Simulation summary

rutile SnO2 (P42/mnm), Hg on Sn's site, net spin 1 μB at charge -1 and 0 μB at charge -2 by DD-r2SCAN + one-dimensional multiphonon theory with HSE06 coupling (remark: such values missed their lab check badly, and real capture can be far faster) → σn (direct multiphonon, 300 K, q = -1) 1.7e-18 cm²